tetragonal GaAl₅As₆ [P4̄m2] was studied in r²SCAN, where its volume equals 23 Å³/atom. tetragonal CsCaAs [P4/nmm] was studied in evGW0@r2SCAN, where its computed Eg (direct) equals 2.806 eV.